{"formula": "TiNi2", "sg": "I4/mmm, No. 139", "xc": "r2SCAN", "minimum Ti–Ni interatomic distance [Å]": 2.51}
{"formula": "Ti3Ir2Pd", "sg": "P4/mmm, No. 123", "xc": "r2SCAN", "bare Drude plasma energy [eV]": 4.20, "lowest principal unscreened plasma frequency [eV]": 3.05, "lowest plasmon excitation energy [eV]": 11.62, "percentage of solar radiation absorbed by an opaque slab [%]": 42, "visible light transmittance of a 10 nm film [%]": 19, "width of the photon-energy range with hyperbolic dispersion [eV]": 0.00}